Simulation summary

scalar-relativistic r2SCAN predicts that an isolated neutral V–Ir atom pair (lowest-energy spin-unrestricted solution found) has a net number of unpaired spins (1.3 Å apart) of 2, a net number of unpaired spins (1.4 Å apart) of 2, a net number of unpaired spins (1.5 Å apart) of 2, a net number of unpaired spins (1.6 Å apart) of 2 and a net number of unpaired spins (1.8 Å apart) of 2. DLPNO-CCSD(T)/CBS//B3LYP-D4 plus ωB97M-V/SMD solvation gives the aqueous etch step in which water, assisted by HF, cleaves the Si-Si bond of the Si cluster model SiH(SiH$_3$)$_2$-SiH$_3$ (1 M etchant, +3 explicit H2O, direct reaction, no adduct formed) (remark: this method missed its lab check) a Gibbs energy barrier at 25 °C (largest rise from the reactants or any minimum reached first) of 175.3 kJ/mol and a log10 of the Eyring rate per bond in s⁻¹ (25 °C, 1 mol/L of etchant) of -17.9. binary-encounter-Bethe (BEB) theory on Hartree-Fock orbitals with an ωB97M-V threshold predicts that gaseous AlH3(AsH3) (name: (arsine)trihydridoaluminium) (remark: not checked against measurements) has a peak total electron-impact ionization cross section of 9.81 Å² and an electron energy at the peak of the ionization cross section of 56 eV. harmonic transition-state theory on rev-vdW-DF2 gives the elementary step Ta(C$_2$H$_5$)(CH$_3$)$_3$Cl(ads) + H(ads) → Ta(CH$_3$)$_3$Cl(ads) + C$_2$H$_6$(ads) on the Al-terminated (110) surface of Al$_3$Ta (remark: this method missed its lab check on barriers; only an estimate, as no saddle converged) a log10 of the backward rate constant in s⁻¹ (300 °C, per site at unit coverages) of -6.8. HISS gives H interstitial in an amorphous In-Zn mixed oxide (In:Zn = 1:2 by moles of metal) (averaged over sites, E$_F$ = CBM, ½H$_2$ reference) (remark: a learned potential made the glass; not checked against measurements) a formation energy (charge +1) of -0.69 eV. PBEsol gives Zn-Si co-doped h-BN-like AlN (4.17% Zn, 4.17% Si of cation sites), constrained to be planar (zero stress, one Al$_{44}$Zn$_2$Si$_2$N$_{48}$ special quasirandom structure (SQS)) (remark: not checked against measurements) an energy relative to the wurtzite phase of 214.2 meV per formula unit. rev-vdW-DF2 gives Ni-terminated δ-Ni$_2$Si(100) with Hf substituted for one Si atom 3.1 Å below the surface (b < a < c setting) (remark: this method missed its lab check on pure metals; the clean slab may be magnetic; metastable, as a structure with a displaced host atom lies lower) a substitution energy (Hf taken from solid Hf, Si returned to solid Si) of 0.88 eV. rev-vdW-DF2 gives the reaction Al(C2H5)2* + RhCl(PF3)2* → Al(C2H5)2Cl* + Rh(PF3)2* on Al/Rh-terminated RhAl(110) (remark: this method missed its lab check; only an estimate, as no saddle converged) an activation barrier from the separately adsorbed reactants of 0.33 eV. rev-vdW-DF2 with HSE06 band edges predicts that interstitial Cu in wurtzite GaN [P63mc] (with the pure elements as reservoirs) (remark: a lower state may be missing; not checked against measurements) has a formation energy with Fermi level in mid gap of 4.04 eV and a most stable charge with Fermi level in mid gap of 1 e. rev-vdW-DF2 predicts that the reaction cyclo[C(CHCH2)CHCHCHCHCH]* → cyclo[C(CHCH)CHCHCHCHCH]* + H* on Ru(0001) (remark: not checked against measurements) has a reaction energy (each species adsorbed separately) of -0.22 eV. PBE0-D3(BJ)//ωB97X-D3(BJ) predicts that the F⁻ + Ta(OH)⁺ ion-pair channel of gas-phase TaF(OH) under electron impact (remark: not checked against measurements; a ground state's spin is unsure) has a thermochemical threshold energy at 0 K of 10.21 eV. binary-encounter-Bethe (BEB) theory on Hartree-Fock orbitals with an ωB97M-V threshold gives gaseous RuH2(CO)2 (name: dicarbonyldihydridoruthenium) (remark: not checked against measurements; Hartree-Fock's electronic state may differ from DFT's) an electron-impact ionization rate coefficient (Maxwellian electrons, kT = 2 eV) of 3.4e-16 m³/s, an electron-impact ionization rate coefficient (Maxwellian electrons, kT = 3 eV) of 2.5e-15 m³/s, an electron-impact ionization rate coefficient (Maxwellian electrons, kT = 5 eV) of 1.5e-14 m³/s and an electron-impact ionization rate coefficient (Maxwellian electrons, kT = 10 eV) of 7.7e-14 m³/s. ωB97M-V/SMD//B3LYP-D4 gives the aqueous cleavage of the Ge-O bond of GeF3-OSiH3 (a cluster model of SiGe's oxide) by HF with H3O⁺ (3 further explicit waters, etchant at 1 mol/L, its parts already together, associative path) (remark: this method missed its lab check; the vibrations don't confirm a saddle) a Gibbs energy of the fourth transition state relative to the separated reactants (Ge-O breaks, 25 °C) of 7.7 kJ/mol. LDA on r2SCAN+rVV10 geometries predicts that an orthorhombic (Pca2_1) Hf$_{0.5}$Zr$_{0.5}$O$_2$(001) ferroelectric capacitor with W(110) electrodes at zero bias (8 cation planes thick, ordered alloy, bcc W strained to fit the film, abrupt single-domain model, polarization counted from cubic fluorite, with 1/2 O removed and 1/2 N added for each outermost cation at its top interface, at the bottom electrode) (remark: the same calculation in r2SCAN+rVV10 missed its lab check; includes any change in the interface's bonding) has a change in the electron barrier on polarization switching (pointing away from the electrode minus toward it) of -0.32 eV. r2SCAN+rVV10 gives MoO2Cl2 adsorbed on a full inhibitor layer of butylphosphonic acid (bound by BuPO3H2 + OH* → PC4H10O3* + H2O; 4.5 per nm²), less one molecule per cell, on hydroxylated monoclinic ZrO$_2$($\bar{1}$11) with 4.5 bridging OH nm⁻² (supercell area of 1.33 nm²) (remark: the reference layer relaxed to a lower form) a shortest distance from the molecule's Mo to the surface's O of 1.97 Å, a shortest distance from the molecule's O to the surface's Zr of 2.36 Å, a height of the precursor's Mo above the undisturbed layer's top heavy atom of -5.4 Å and a net Bader charge of the adsorbed molecule of -0.29 e. HSE06 on r2SCAN geometries predicts that the (0001) intrinsic stacking fault with ...ABABCACA... stacking in GaP [P6$_3$mc] (periodic images 51 Å apart) has a calculated band gap without the fault of 2.179 eV. r2SCAN ΔSCF on r2SCAN+rVV10 geometries predicts that a Zr atom (bonded to 4 N, and to N of the surface) of intact adsorbed Zr(NMe2)4 on NH$_2$/NH-terminated a-Si$_3$N$_4$ (4.3 NH$_2$ nm⁻², 4.3 NH nm⁻²) (surface coverage 0.86 nm⁻²) (remark: its lab check passed, but had no case like this; one small patch, and a learned potential made the glass; the surface is metastable, as it has a lower form; partly dissociated, with a bond stretched by over 18%; its calibration, in a metal, may not carry over; a bond of the surface opens; less sure for a transition metal in a compound) has a core-level Zr 3d5/2 binding energy (from the vacuum level of the adsorbate-free surface, calibrated to one measured line) of 184.98 eV. r2SCAN with spin–orbit coupling + Boltzmann transport with a constant mean free path gives kotulskite (PdTe) [P63/mmc] (r2SCAN structure) (remark: not checked against measurements) a transverse orbital magnetoresistance Δρ/ρ (averaged over three axes, with field times mean free path at 100 T nm) of 2.2 %, a transverse orbital magnetoresistance Δρ/ρ (averaged over three axes, with field times mean free path at 1000 T nm) of 46 %, a longitudinal orbital magnetoresistance Δρ/ρ (averaged over three axes, with field times mean free path at 100 T nm) of 1.3 % and a longitudinal orbital magnetoresistance Δρ/ρ (averaged over three axes, with field times mean free path at 1000 T nm) of 22 %. PBEsol predicts that diffusion of interstitial oxygen in Al (path: the lowest for long-range travel) (remark: this method missed its lab check) has a lowest principal value of the saddle's elastic dipole less the ground state's orientation average (positive if it expands the crystal) of -1.2 eV, a middle principal value of the saddle's elastic dipole less the ground state's orientation average (positive if it expands the crystal) of 1.7 eV and a highest principal value of the saddle's elastic dipole less the ground state's orientation average (positive if it expands the crystal) of 2.7 eV. HSE06 on r2SCAN geometries gives Si migration by the vacancy mechanism in Ti2CN [I41/amd] (an ordered alloy, on Ti's site, paired with a vacancy of Ti) (remark: not checked against measurements; a hybrid on so coarse a k-mesh is unreliable in a metal; activation energies built on it missed their lab check) a migration barrier (along [100]) of 4.00 eV. optB88-vdW//rev-vdW-DF2 gives Al(N(CH$_3$)$_2$)3Cl* decomposition to Al(N(CH$_3$)$_2$)3* + Cl* on the Al termination of RuAl(100) (remark: this method puts whole depositions too far uphill) a reaction energy (each species adsorbed separately) of 0.12 eV. optB88-vdW//r2SCAN+rVV10 predicts that the reaction Mo(CO)6 → Mo(CO)5* + CO* at a full inhibitor layer of 2,2,6,6-tetramethyl-3,5-heptanedione (enol) (bound by Hthd → C11H19O2* + ½ H2; 1.3 per nm²), less one molecule per cell, on W (110), bare (supercell area of 1.48 nm²) (remark: not checked against measurements) has a reaction energy (from the separated reactants to the adsorbed products) of -4.93 eV. RPBE//rev-vdW-DF2 gives the reaction CHCHCCHC* → CHCCHC* + CH* on Ni(111) (remark: not checked against measurements) a reaction energy (each species adsorbed separately) of 0.21 eV. B2GP-PLYP-D3(BJ)//ωB97X-D3(BJ) predicts that the gas-phase dissociative electron attachment e⁻ + PhNMe2 → C7H8N (SMILES C[N]c1ccccc1) + CH3⁻ (parent molecule: N,N-dimethylaniline) (remark: not checked against measurements; spin-contaminated) has a thermochemical threshold energy at 0 K of 3.11 eV.